transition-state theory with Eckart tunneling on r2SCAN-D4//ωB97X-D3(BJ) predicts that the gas-phase protolysis CoCp2 + HI → CoCpI + CpH (remark: the same calculation in ωB97M-V missed its lab check on rates; needs a change of spin, so may be far slower) has a lg(k/cm³ molecule⁻¹ s⁻¹) for reaction on the quartet spin surface at 100 °C and p → ∞ of -24.8, a lg(k/cm³ molecule⁻¹ s⁻¹) for reaction on the quartet spin surface at 200 °C and p → ∞ of -22.1, a lg(k/cm³ molecule⁻¹ s⁻¹) for reaction on the quartet spin surface at 300 °C and p → ∞ of -20.4 and a lg(k/cm³ molecule⁻¹ s⁻¹) for reaction on the quartet spin surface at 400 °C and p → ∞ of -19.2. transition-state theory with Eckart tunneling on PW6B95-D3(BJ)//ωB97X-D3(BJ) predicts that the gas-phase addition pathway from MoOF₄ + SiH₄ to MoH(SiH₃O)F₄ (remark: not checked against measurements; may be far slower at low pressure) has a log10 rate constant (cm3 molecule-1 s-1, 100 °C, high-P limit) of -31.6, a log10 rate constant (cm3 molecule-1 s-1, 200 °C, high-P limit) of -27.6, a log10 rate constant (cm3 molecule-1 s-1, 300 °C, high-P limit) of -24.9 and a log10 rate constant (cm3 molecule-1 s-1, 400 °C, high-P limit) of -23.1. transition-state theory with Eckart tunneling on PW6B95-D3(BJ)//ωB97X-D3(BJ) gives the gas-phase conversion of WCl₆ to W(NH₂NH)Cl₅ via protonolysis by N₂H₄ with release of HCl (remark: the same calculation in ωB97M-V missed its lab check on rates) a log10 rate constant (cm3 molecule-1 s-1, 100 °C, high-P limit) of -21.0, a log10 rate constant (cm3 molecule-1 s-1, 200 °C, high-P limit) of -19.5, a log10 rate constant (cm3 molecule-1 s-1, 300 °C, high-P limit) of -18.4 and a log10 rate constant (cm3 molecule-1 s-1, 400 °C, high-P limit) of -17.7. transition-state theory with Eckart tunneling on ωB97M-V//ωB97X-D3(BJ) gives the bimolecular gas-phase abstraction step CH₃ + Al(CH₃)₂Cl → CH₄ + Al(CH₂)(CH₃)Cl a log10 rate constant (cm3 molecule-1 s-1, 100 °C, high-P limit) of -18.8, a log10 rate constant (cm3 molecule-1 s-1, 200 °C, high-P limit) of -17.7, a log10 rate constant (cm3 molecule-1 s-1, 300 °C, high-P limit) of -16.9 and a log10 rate constant (cm3 molecule-1 s-1, 400 °C, high-P limit) of -16.3.